DFT results

crystal; case; functional; remark; activation free energy at 25 °C (largest rise from the reactants or any earlier minimum) [kJ/mol]; log10 of the Eyring rate constant per bond (s⁻¹) at 25 °C and 1 M etchant
Sn–O bond cleavage in Sn(OH)3-OSn(OH)3 (a cluster model of SnO2) by HF2⁻ in aqueous solution; 1 further explicit water, etchant at 1 mol/L, a path on which the metal first binds the new group; PBE0-D3(BJ)/SMD//B3LYP-D4; "this method missed its lab check; the metal has fewer neighbors than in many solids, so may react far more easily than its film; the metal may hold too few waters; with so few waters the separated reactants lie too high, so the etchant seems too reactive; ωB97M-V's barriers on metals are below measured ones; forms with a further bridge, which can be much lower, were left out"; 43.1; 5.2